First-principles data

When ZrFe4As2 in P4_2/mnm is calculated with a learned potential, Reuss's bound at 300 K, on a structure that the potential relaxed and DFT didn't, the Reuss bulk modulus at 300 K by a learned potential is 133.2 GPa.
When CaY2Te4 in C2/m is calculated with a learned potential, Reuss's bound at 300 K, on a structure that the potential relaxed and DFT didn't, the Reuss bulk modulus at 300 K by a learned potential is 29.1 GPa.